First-principles data

formula; symmetry; experiment; functional; result
Mo2 Rh9 Zn1; P4/mmm, no. 123; -; DFT-r2SCAN; "main component Vzz of the EFG tensor at Mo 1.17 ×10²¹ V/m²; asymmetry parameter of the electric field gradient at Mo 0.00; absolute value of eQV_zz/h at the molybdenum nucleus 0.622 MHz; highest Mo NQR frequency 0.187 MHz; main component Vzz of the EFG tensor at Zn 1.52 ×10²¹ V/m²; asymmetry parameter of the electric field gradient at Zn 0.00"
Ag2 Ga8 Pt1; C2/m, no. 12; -; DFT-r2SCAN; "nearest-neighbour spacing d(Ga–Ga) 2.50 angstrom; first-neighbor distance r(Pt–Ga) 2.53 angstrom; first-neighbor distance r(Ag–Ga) 2.66 angstrom"
tetragonal perovskite SrCrO3; -; SrCrO3 (perovskite, Pm-3m): bulk modulus = 178 GPa (298 K, high-pressure x-ray diffraction); r2SCAN+U; "d ln M/d ln V 0.84; bulk modulus under hydrostatic loading 188 GPa"
B1 Ca1 Li1 O3; Pbca, no. 61; -; DFT-r2SCAN; "rigidity modulus 48.8 GPa; Young's modulus E 124 GPa; Poisson's ratio 0.28; theoretical density 2.85 g/cm³; bulk modulus under hydrostatic loading 90.3 GPa; elastic anisotropy (universal index) 0.60"